* rhombohedral Sc₃BN (R3̄m): r2SCAN rigidity modulus 65 GPa, modulus of elasticity in tension 163 GPa
* triclinic ZrSc₇O₄ (P1): r2SCAN rigidity modulus 64 GPa, modulus of elasticity in tension 163 GPa